DFT results

According to GGA-PBE, alpha-quartz SiO2 (P3221) (+1.2% biaxial strain in the (0001) plane) has a mean electron mass of 1.76 electron masses. In experiments on SiO2 (amorphous), the electron mass is 0.5 m_e (film, tunnelling effective mass, thermally grown thin oxide, Fowler-Nordheim tunnelling).
At the GGA-PBEsol level, MgCdSn2O6 (R3) (+1.5% uniaxial strain along [0001]) shows a mean electron mass of 0.22 electron masses.
According to LDA, Pb9TiO11 (P4) (-2.25% biaxial strain in the (001) plane) has a mean electron mass of 0.54 electron masses.
At the GGA-PBE level, ordered GeS0.125Se0.875 (Pm) (+3% biaxial strain in the (001) plane) shows a mean electron mass of 0.26 electron masses.
At the GGA-PBE level, ordered Sn0.25Ge0.75S (Pm) (on the lattice of SnGe3Se4) shows a mean electron mass of 0.34 electron masses.
According to LDA, BiOBr (P4/nmm) (on the lattice of BiOCl) has a mean electron mass of 0.46 electron masses.
According to LDA, SnGeSiS6 (Cc) (at 1 GPa) has a mean electron mass of 0.43 electron masses.
According to GGA-PBE, Li2GeO3 (Cmc2_1) (+0.5% biaxial strain in the (010) plane) has a mean electron mass of 0.53 electron masses.
According to AM05, YScInN3 (Imm2) has a mean electron mass of 0.38 electron masses.
According to GGA-PBEsol, SnSi5C6 (P3m1) (-2% uniaxial strain along [1-100]) (remark: doubtful: the gap is so narrow that the bands may be inverted) has a mean electron mass of 0.41 electron masses.
According to GGA-PBE, ScGaO3 (P6_3/mmc) (+2% biaxial strain in the (0001) plane) has a mean electron mass of 0.36 electron masses.
According to PBE+D3(BJ), a two-dimensional (2D) nanosheet of Sb2OTe2 has a mean electron mass of 0.82 electron masses.
According to GGA-PBEsol, LaLuAl2O6 (I-42m) has a mean electron mass of 0.71 electron masses.
At the PW91 level, SnSi5 (P31m) shows a mean electron mass of 0.28 electron masses.
At the GGA-PBE level, alpha-alane (AlH3) (-1% uniaxial strain along [0001]) shows a mean electron mass of 0.31 electron masses.
At the GGA-PBE level, CSi2O6 (C222) shows a mean electron mass of 0.54 electron masses.